Computed values

NaKO (No. 129), (102) slab
functional: r²SCAN
surface energy: 0.46 J/m2

Mo3Fe3C (Fd-3m), (110) surface
functional: r²SCAN
surface energy: 2.80 J/m2